{"compound": "Al5In2AsSb6", "space_group": "#8", "method": "PET-MAD-S 1.6 (machine-learned potential)", "Voigt–Reuss–Hill shear modulus [GPa]": 26.08, "Hill Young's modulus EH [GPa]": 66.66, "νH": 0.278, "calculated Vickers hardness (empirical relation) [GPa]": 3.938, "vL (polycrystal) [km/s]": 4.273, "aggregate shear-wave velocity VS [km/s]": 2.369}
{"compound": "CuIrRb2Cs2C4", "space_group": "#156", "method": "MACE-MPA-0 (machine-learned potential)", "Voigt–Reuss–Hill shear modulus [GPa]": 14.35, "Hill Young's modulus EH [GPa]": 37.19, "max. Γ phonon freq. (computed cell) [1/cm]": 1709, "mixing enthalpy with respect to P-3m1 Rb4IrCuC4 and P-3m1 Cs4IrCuC4 [meV atom⁻¹]": 0.367}
{"compound": "Cd2BeSSe2", "space_group": "#44", "method": "PET-OMat-S (machine-learned potential)", "Voigt–Reuss–Hill shear modulus [GPa]": 22.66, "Hill Young's modulus EH [GPa]": 59.68, "νH": 0.317, "vL (polycrystal) [km/s]": 4.138, "aggregate shear-wave velocity VS [km/s]": 2.142, "Debye characteristic temperature from elastic data [K]": 248.3}
{"compound": "AgOsYLu", "space_group": "#216", "method": "PET-MAD-S 1.6 (machine-learned potential)", "Voigt–Reuss–Hill shear modulus [GPa]": 34.50, "Hill Young's modulus EH [GPa]": 92.43, "elastic tensor component C11 [GPa]": 135.3, "elastic tensor component C12 [GPa]": 76.54, "elastic tensor component C44 [GPa]": 38.41, "νH": 0.340}
{"compound": "Si3GeC4", "space_group": "#215", "method": "GFN1-xTB (tight binding)", "Voigt–Reuss–Hill shear modulus [GPa]": 130.3, "Hill Young's modulus EH [GPa]": 319.4, "mixing enthalpy with respect to F-43m SiC and F-43m GeC [meV atom⁻¹]": -58.43, "νH": 0.226, "calculated Vickers hardness (empirical relation) [GPa]": 19.67, "vL (polycrystal) [km/s]": 9.974}
{"compound": "Mo4Nb3", "space_group": "#12", "method": "PET-MAD-S 1.6 (machine-learned potential)", "Voigt–Reuss–Hill shear modulus [GPa]": 63.96, "Hill Young's modulus EH [GPa]": 168.6}
{"compound": "Pd2GeSi", "space_group": "Pmn21", "method": "SevenNet-0 (machine-learned potential)", "Voigt–Reuss–Hill shear modulus [GPa]": 25.00, "Hill Young's modulus EH [GPa]": 70.46, "νH": 0.410, "vL (polycrystal) [km/s]": 4.436, "aggregate shear-wave velocity VS [km/s]": 1.736, "Debye characteristic temperature from elastic data [K]": 234.0}
{"compound": "NbZr3B8", "space_group": "#191", "method": "PET-MAD-S 1.6 (machine-learned potential)", "Voigt–Reuss–Hill shear modulus [GPa]": 190.4, "Hill Young's modulus EH [GPa]": 429.3, "elastic tensor component C11 [GPa]": 437.3, "elastic tensor component C12 [GPa]": 14.53, "elastic tensor component C13 [GPa]": 119.0, "elastic tensor component C33 [GPa]": 349.0}
{"compound": "GeSi3C3Sn", "space_group": "#156", "method": "PET-OMat-S (machine-learned potential)", "Voigt–Reuss–Hill shear modulus [GPa]": 78.73, "Hill Young's modulus EH [GPa]": 196.2, "elastic tensor component C11 [GPa]": 215.7, "elastic tensor component C12 [GPa]": 69.03, "elastic tensor component C13 [GPa]": 76.53, "elastic tensor component C33 [GPa]": 299.1}
{"compound": "cubic CdTe", "method": "DFT-PBE", "Voigt–Reuss–Hill shear modulus [GPa]": 13.33, "Hill Young's modulus EH [GPa]": 35.52, "elastic tensor component C11 [GPa]": 46.22, "elastic tensor component C12 [GPa]": 29.96, "elastic tensor component C44 [GPa]": 18.56, "νH": 0.333, "experiment": "shear modulus 13.9 GPa (polycrystal), Young's modulus 38.4 GPa, C11 53.3 GPa (single crystal, 293 K, ultrasonic), C12 38.4 GPa (zincblende), C44 20.4 GPa (cubic), Poisson's ratio 0.4"}
{"compound": "AuCo3", "space_group": "#221", "method": "PET-OMat-S (machine-learned potential)", "Voigt–Reuss–Hill shear modulus [GPa]": 87.43, "Hill Young's modulus EH [GPa]": 225.8, "max. Γ phonon freq. (computed cell) [1/cm]": 223.8, "alloy formation energy referenced to the Fm-3m phases of gold and cobalt [meV atom⁻¹]": 139.8, "νH": 0.292, "vL (polycrystal) [km/s]": 4.924}
{"compound": "Mg2CdZnS4", "space_group": "Pm", "method": "MACE-MPA-0 (machine-learned potential)", "Voigt–Reuss–Hill shear modulus [GPa]": 20.01, "Hill Young's modulus EH [GPa]": 53.71, "max. Γ phonon freq. (computed cell) [1/cm]": 328.7, "νH": 0.342, "vL (polycrystal) [km/s]": 5.116, "aggregate shear-wave velocity VS [km/s]": 2.509}
{"compound": "Au2NaK5O2", "space_group": "#139", "method": "DFT-PBEsol", "Voigt–Reuss–Hill shear modulus [GPa]": 13.81, "Hill Young's modulus EH [GPa]": 34.49, "max. Γ phonon freq. (computed cell) [1/cm]": 343.1}
{"compound": "Ge5Si9", "space_group": "#160", "method": "GFN1-xTB (tight binding)", "Voigt–Reuss–Hill shear modulus [GPa]": 41.38, "Hill Young's modulus EH [GPa]": 105.8, "elastic tensor component C11 [GPa]": 141.5, "elastic tensor component C12 [GPa]": 52.68}
{"compound": "ZnIn2Se4", "space_group": "Aem2", "method": "PET-MAD-S 1.6+D3(BJ) (machine-learned potential)", "Voigt–Reuss–Hill shear modulus [GPa]": 20.25, "Hill Young's modulus EH [GPa]": 51.27, "max. Γ phonon freq. (computed cell) [1/cm]": 226.8}
{"compound": "beta-MgCl2", "method": "PBEsol+D3(BJ)", "Voigt–Reuss–Hill shear modulus [GPa]": 15.33, "Hill Young's modulus EH [GPa]": 38.49, "elastic tensor component C11 [GPa]": 77.35, "elastic tensor component C12 [GPa]": 19.90, "elastic tensor component C13 [GPa]": 9.73, "elastic tensor component C33 [GPa]": 30.15}
{"compound": "cubic CdCsCl3", "space_group": "#221", "method": "PET-OMat-S (machine-learned potential)", "Voigt–Reuss–Hill shear modulus [GPa]": 14.25, "Hill Young's modulus EH [GPa]": 36.74, "elastic tensor component C11 [GPa]": 52.18, "elastic tensor component C12 [GPa]": 17.35, "elastic tensor component C44 [GPa]": 12.46, "νH": 0.289}
{"compound": "Sc2YN3", "space_group": "#71", "method": "DFT-PBEsol", "Voigt–Reuss–Hill shear modulus [GPa]": 145.9, "Hill Young's modulus EH [GPa]": 350.4}
{"compound": "SnSi6C7", "space_group": "R3m", "method": "GFN1-xTB (tight binding)", "Voigt–Reuss–Hill shear modulus [GPa]": 125.7, "Hill Young's modulus EH [GPa]": 312.0, "elastic tensor component C11 [GPa]": 397.3, "elastic tensor component C12 [GPa]": 127.0}
{"compound": "InGaAlN3", "space_group": "P3m1", "method": "PET-OMat-S (machine-learned potential)", "Voigt–Reuss–Hill shear modulus [GPa]": 84.36, "Hill Young's modulus EH [GPa]": 213.6, "elastic tensor component C11 [GPa]": 266.3, "elastic tensor component C12 [GPa]": 94.48, "elastic tensor component C13 [GPa]": 82.95, "elastic tensor component C33 [GPa]": 318.3}
{"compound": "Cd3ZnS3Se", "space_group": "#38", "method": "MACE-MPA-0 (machine-learned potential)", "Voigt–Reuss–Hill shear modulus [GPa]": 16.76, "Hill Young's modulus EH [GPa]": 45.36, "max. Γ phonon freq. (computed cell) [1/cm]": 281.0, "mixing enthalpy with respect to Amm2 Zn4S3Se and Amm2 Cd4S3Se [meV atom⁻¹]": 4.403, "νH": 0.353, "vL (polycrystal) [km/s]": 3.968}
{"compound": "Sn2Ge2SeTe3", "space_group": "Cm", "method": "PET-OMat-S (machine-learned potential)", "Voigt–Reuss–Hill shear modulus [GPa]": 16.14, "Hill Young's modulus EH [GPa]": 40.70, "νH": 0.261, "vL (polycrystal) [km/s]": 2.911, "aggregate shear-wave velocity VS [km/s]": 1.655, "Debye characteristic temperature from elastic data [K]": 176.8}
{"compound": "SnGeSi2O8", "space_group": "#5", "method": "rigid-ion Morse (force field)", "Voigt–Reuss–Hill shear modulus [GPa]": 22.32, "Hill Young's modulus EH [GPa]": 26.81, "max. Γ phonon freq. (computed cell) [1/cm]": 1068}
{"compound": "CoIrSi2", "space_group": "#4", "method": "PET-OMat-S (machine-learned potential)", "Voigt–Reuss–Hill shear modulus [GPa]": 80.06, "Hill Young's modulus EH [GPa]": 215.6, "νH": 0.346, "vL (polycrystal) [km/s]": 5.732, "aggregate shear-wave velocity VS [km/s]": 2.780, "Debye characteristic temperature from elastic data [K]": 402.7}